Computed values

Re at the Ge position in amorphous GeO₂ (mean over sites) was studied in HSE (remark: this method failed its lab check; a learned potential made the glass), where its transition level above valence band (+2/+1) equals 2.05 eV, its transition level below conduction band (+2/+1) equals 3.17 eV, its transition level above valence band (+1/0) equals 3.61 eV, its transition level below conduction band (+1/0) equals 1.61 eV, its transition level above valence band (0/-1) equals 4.40 eV and its transition level below conduction band (0/-1) equals 0.83 eV. Within r2SCAN+rVV10, amorphous Ge31In18S41Te10 (remark: a learned potential made the glass) is found to have a harmonic heat capacity (100 K) of 0.231 J/(g K), a harmonic heat capacity (150 K) of 0.285 J/(g K), a harmonic heat capacity (200 K) of 0.312 J/(g K), a harmonic heat capacity (250 K) of 0.328 J/(g K), a harmonic heat capacity (300 K) of 0.337 J/(g K) and a harmonic heat capacity (400 K) of 0.347 J/(g K). Within r²SCAN, amorphous Si55Ge45 oxide (remark: a learned potential made the glass) is found to have a static dielectric constant of 4.435. Within r2SCAN+rVV10, amorphous Al₂₃.₃Y₂₀.₆O₃₆.₄N₁₉.₆ (remark: a learned potential made the glass; this method failed its lab check; its conductivities tend to be low) is found to have a Allen-Feldman thermal conductivity (100 K) of 0.429 W/(m K), a Allen-Feldman thermal conductivity (150 K) of 0.615 W/(m K), a Allen-Feldman thermal conductivity (200 K) of 0.752 W/(m K), a Allen-Feldman thermal conductivity (250 K) of 0.850 W/(m K), a Allen-Feldman thermal conductivity (400 K) of 1.01 W/(m K) and a Allen-Feldman thermal conductivity (500 K) of 1.06 W/(m K). amorphous tin-arsenic-selenium (7 at.% Sn, 25 at.% As and 68 at.% Se) was studied in r2SCAN with HSE06's shift (remark: a learned potential made the glass; this method failed a lab check: Tauc gap, between like materials), where its calculated Tauc gap equals 1.503 eV. amorphous Pb-doped Ta₂O₅ (20 cation % Pb) was studied in r2SCAN+rVV10 (remark: a learned potential made the glass), where its harmonic heat capacity (500 K) equals 0.320 J/(g K) and its harmonic heat capacity (600 K) equals 0.331 J/(g K). Within r²SCAN, amorphous iron-cobalt-boron-phosphorus (52 at.% Fe, 18 at.% Co, 8 at.% B and 22 at.% P) (remark: a learned potential made the glass; this method failed its lab check) is found to have a vibrational thermal conductivity at 300 K of 0.79 W/(m K). Within r2SCAN+rVV10, amorphous Bi34Ti7Te59 oxide (remark: a learned potential made the glass) is found to have a density of 6.49 g/cm³.